First-principles data

hybrid DFT (HSE06) predicts that C on O's site in α-quartz SiO2 (P3221) (net spin 1 μB at charge -1 and 0 μB at charge -2) (remark: such energies were too low in their lab check) has a vertical optical ionization energy, electron to the conduction band, initial charge state -2 of 3.89 eV and a vertical photoluminescence energy for hole capture at charge -2 of 3.93 eV.

optB88-vdW//r2SCAN+rVV10 gives the reaction O-H* + MoO2Cl2 → O-MoO2Cl* + HCl at a full inhibitor layer of (dimethylamino)trimethylsilane (bound by SiMe3(NMe2) + H* → SiC3H9* + C2H7N; 2.7 per nm²) on amorphous MoO$_3$ with 4.1 × 10¹⁴ OH/cm² (model of Mo native oxide) (1.46 nm² surface unit cell) (remark: not checked against measurements; a surface atom is drawn up, over an unknown barrier; from a constrained structure, not a true saddle; one patch of a glass that a learned potential made; the products lie above the transition state) an apparent barrier (transition state vs. separated reactants) of -0.18 eV and an E$_{TS}$(inhibited) − E$_{TS}$(uninhibited), each at its best site of -0.18 eV.

r2SCAN ΔSCF on r2SCAN+rVV10 geometries gives a C atom (in C6H6N; bonded to N and 2 C) of the adsorbed product of the step aniline → NHPh* + H* (aniline dissociates at a bond to H) on Ru(0001) (clean surface) (coverage 0.99 × 10¹⁴ cm⁻²) (remark: its lab check passed, but had no case like this; the product may have lower forms) a C 1s core-level binding energy relative to E$_F$ (calibrated against one experimental peak) of 285.48 eV.

transition-state theory on rev-vdW-DF2//r2SCAN+rVV10 gives the reaction O-H* + Hf(NEtMe)4 → O-Hf(NEtMe)3* + HNEtMe (Hf(NEtMe)4 = tetrakis(ethylmethylamido)hafnium) at a full inhibitor layer of (dimethylamino)trimethylsilane (bound by SiMe3(NMe2) + H* → SiC3H9* + C2H7N; 2.5 per nm²) on a-HfO$_2$ (6.7 OH/nm²) (cell footprint 1.19 nm², gas pressure set to 10 Pa) (remark: not checked against measurements; a surface atom is drawn up, over an unknown barrier; from a constrained structure, not a true saddle; one patch of a glass that a learned potential made; other bonds change too; the top may be a constrained point on the way into the layer; with estimated vibrations) a log10 of the net rate per site in s⁻¹ at 150 °C, ignoring competing reactions of -16.7, a log10 of the net rate per site in s⁻¹ at 250 °C, ignoring competing reactions of -14.9 and a log10 of the net rate per site in s⁻¹ at 350 °C, ignoring competing reactions of -13.7.

optB88-vdW//rev-vdW-DF2 predicts that BH$_2$Cl adsorbed on the Rh(111) surface (remark: the same calculation in rev-vdW-DF2 missed its lab check on binding energies; some starts fell apart, so it may be short-lived) has a ΔG of adsorption at 200 °C and a pressure of 10 Pa, harmonic adsorbate model of -0.90 eV, a ΔG of adsorption at 300 °C and a pressure of 10 Pa, harmonic adsorbate model of -0.65 eV and a ΔG of adsorption at 400 °C and a pressure of 10 Pa, harmonic adsorbate model of -0.40 eV.

r2SCAN with half a core hole gives an O atom (neighbours Ga at 1.85 Å (which has 4 O), Ga at 1.87 Å (4 O), In at 2.14 Å (5 O)) in amorphous In-Ga-Zn oxide (In:Ga:Zn = 1:2:1) (defect-free, quenched sample 1, 1 eV broadening, energy scale calibrated to ZnO's measured peak) (remark: such values missed their lab check; a learned potential made the glass) an O K-edge onset energy (σ = 0.25 Mb) of 532.81 eV, a center of gravity of the O K-edge absorption from 528 to 548 eV of 538.75 eV and an O K-edge XAS peak position (only peak) of 536.3 eV.

PBEsol on HSE06 geometries predicts that a Ge–O defect pair (Ge$_{Si}$–O$_{i}$) in β-Si$_3$N$_4$ (P6$_3$/m, hexagonal) (-1 charge state, S = 1/2, symmetry close to C1) (remark: this charge is never the stable one) has a total spin-up minus spin-down population of the Ge atoms of 0.00 electrons, a total spin-up minus spin-down population of the N atoms of 0.34 electrons, a total spin-up minus spin-down population of the O atoms of 0.66 electrons and a total spin-up minus spin-down population of the Si atoms of 0.00 electrons.

rev-vdW-DF2//r2SCAN+rVV10 gives the removal of one surface atom as SiBr2(g) on Si(110), with one H on each top Si atom, after replacing 9.6 H per nm² by Br (1.25 nm² cell) (remark: not checked against measurements; a rebuilt layer, which a real surface needn't reach; an upper bound) a removal energy of the most easily removed site found, with surface species providing any ligands of 3.49 eV.

DFT-PBEsol predicts that the polar Pca2₁ phase of Hf$_{0.5}$Zr$_{0.5}$O$_2$ with 6.25 cat.% Ga and compensating vacancies on 1.56% of O sites ((001)-oriented film at +2% biaxial strain, single Hf$_{15}$Zr$_{15}$Ga$_2$O$_{63}$ special quasirandom structure) (remark: not checked against measurements) has a mean static dielectric constant at fixed strain of 28.0, a static relative permittivity ε$_r$ along the film normal at constant strain of 29.9, a mean electronic dielectric constant of 5.25, a static dielectric tensor component ε$_{11}$ at fixed strain, with 1 along the long axis a of 22.3, a b-axis static k value at fixed strain of 31.8 and a low-frequency dielectric constant along [001], the polar axis, at constant strain of 29.9.

RPBE on r2SCAN+rVV10 geometries gives single K atom on bicrystalline freestanding monolayer h-BN, 21.8° tilt boundary, 5-7 ring structure with B-B bonds (remark: the same calculation in r2SCAN+rVV10 missed its lab check) a binding energy at the global-minimum site with respect to the free atom, positive if bound of 0.20 eV, a penetration transition-state energy vs. free atom of 7.92 eV, a lowest-energy-site energy with respect to an adatom on the pristine monolayer of -0.28 eV and an energy at the top of the pass-through path measured from the adatom state on the pristine monolayer of 7.84 eV.

RPBE//rev-vdW-DF2 predicts that the reaction 8 Mo(s) + Zn(C2H5)2(g) → 4 Mo2C(s) + Zn(s) + 5 H2(g) (remark: this method missed its lab check, putting depositions too far uphill) has a ΔE$_{elec}$ of reaction of -0.22 eV, a ΔG$_{rxn}$ (200 °C, each gas at 1 bar) of -3.24 eV, a ΔG$_{rxn}$ (300 °C, each gas at 1 bar) of -3.64 eV and a ΔG$_{rxn}$ (400 °C, each gas at 1 bar) of -4.07 eV.

DFT-PBEsol predicts that the band of the Si-Si stretch of SiH3 bonded to Si (mixed with the motion of the slab's own bonds; one mode per cell) at the reacting site after the step SiH4(g) → SiH3* + H* (at the two atoms of one dimer (bare Si and bare Si)) on clean Si0.5Ge0.5(001)-2×1 (2.5 nm² supercell) (remark: not checked against measurements; the product may have lower forms) has an infrared intensity I$_⊥$ (per cell, field perpendicular to the surface plane) of 0.3 km/mol.